r2SCAN meta-GGA predicts that an O atom (bonded to 1 In and 2 Ga; 3.43 Å from the defect) at interstitial H (charge -1; as H on metal; nearest metals In at 1.7 Å, Ga at 2.7 Å, Zn at 3.0 Å, Zn at 3.3 Å and Ga at 3.5 Å) in InGaZnO4 (amorphous, low density, 5.24 g/cm³) (remark: not checked against measurements; a learned potential made the glass; usually not the lowest form at this charge; without the cell's charged background, about 0.2 eV higher per unit of positive charge; with the core hole its sign may differ) has an initial-state O 1s core-level binding energy shift relative to the O average in the defect-free film of 0.29 eV and a change in the atom's initial-state O 1s binding energy on introducing the defect of 0.13 eV.